Simulation summary

SnI⁺ formation from gas-phase SnClI (e⁻ + SnClI → SnI⁺ + Cl + 2e⁻) / r2SCAN-D4//ωB97X-D3(BJ) (remark: not checked against measurements) / thermochemical threshold energy at 0 K: 10.92 eV
gas-phase dissociative electron attachment e⁻ + SiEtCl2 → SiEtCl + Cl⁻ / B2GP-PLYP-D3(BJ)//ωB97X-D3(BJ) (remark: not checked against measurements) / thermochemical threshold energy at 0 K: -0.10 eV
gas-phase reaction e + AgCl(C2H4) → Ag(C2H4) + Cl⁺ + 2e / B2GP-PLYP-D3(BJ)//ωB97X-D3(BJ) (remark: not checked against measurements) / thermochemical threshold energy at 0 K: 17.05 eV
the gas-phase dissociative electron attachment e⁻ + Hf(OMe)2 → Hf(OMe) + OCH3⁻ / r2SCAN-D4//ωB97X-D3(BJ) (remark: not checked against measurements) / thermochemical threshold energy at 0 K: 3.43 eV
gas-phase dissociative ionization e⁻ + SbMe → Sb + CH3⁺ + 2 e⁻ / PBE0-D3(BJ)//ωB97X-D3(BJ) (remark: not checked against measurements) / thermochemical threshold energy at 0 K: 12.10 eV
gas-phase dissociative electron attachment e⁻ + MoCpF → MoF + Cp⁻ / CCSD(T)//ωB97X-D3(BJ) (remark: not checked against measurements; some of this molecule's thresholds have a large triples correction) / thermochemical threshold energy at 0 K: 2.36 eV
the gas-phase dissociative electron attachment e⁻ + Pd(acac)2 → Pd(acac)⁻ + acac, acac: acetylacetonato / B2GP-PLYP-D3(BJ)//ωB97X-D3(BJ) (remark: not checked against measurements) / thermochemical threshold energy at 0 K: 2.67 eV
gas-phase dissociative ionization e⁻ + Se(iPr)Cl → Se(iPr) + Cl⁺ + 2 e⁻ / ωB97M-V//ωB97X-D3(BJ) (remark: not checked against measurements) / thermochemical threshold energy at 0 K: 15.70 eV
gas-phase dissociative ionization e⁻ + BCl(NEtMe) → B(NEtMe) + Cl⁺ + 2 e⁻ / CCSD(T)//ωB97X-D3(BJ) (remark: not checked against measurements) / thermochemical threshold energy at 0 K: 16.54 eV
the gas-phase dissociative ionization e⁻ + InCl2(NEt2) → InCl(NEt2) + Cl⁺ + 2 e⁻ / r2SCAN-D4//ωB97X-D3(BJ) (remark: not checked against measurements) / thermochemical threshold energy at 0 K: 16.59 eV
gas-phase dissociative electron attachment e⁻ + InMe2(tBu) → InMe(tBu)⁻ + CH3 / PBE0-D3(BJ)//ωB97X-D3(BJ) (remark: not checked against measurements) / thermochemical threshold energy at 0 K: 1.26 eV
electron-impact dissociative attachment of W(O)H gas forming WO and H⁻ / B2GP-PLYP-D3(BJ)//ωB97X-D3(BJ) (remark: not checked against measurements; a ground state's spin is unsure) / thermochemical threshold energy at 0 K: 2.08 eV
the gas-phase dissociative ionization e⁻ + B(vinyl) → B⁺ + C2H3 + 2 e⁻ / ωB97M-V//ωB97X-D3(BJ) (remark: not checked against measurements) / thermochemical threshold energy at 0 K: 12.59 eV
electron-impact dissociative attachment of CrOCl2 gas forming CrCl2 and O⁻ / r2SCAN-D4//ωB97X-D3(BJ) (remark: not checked against measurements) / thermochemical threshold energy at 0 K: 3.76 eV
the gas-phase dissociative ionization e⁻ + CH2=C=O → CHCO⁺ + H + 2 e⁻, parent molecule: ketene / r2SCAN-D4//ωB97X-D3(BJ) / thermochemical threshold energy at 0 K: 14.14 eV
gas-phase dissociative ionization e⁻ + SiH(OMe)3 → SiH(OMe)2 + OCH3⁺ (rearranged) + 2 e⁻ / B2GP-PLYP-D3(BJ)//ωB97X-D3(BJ) (remark: not checked against measurements) / thermochemical threshold energy at 0 K: 12.36 eV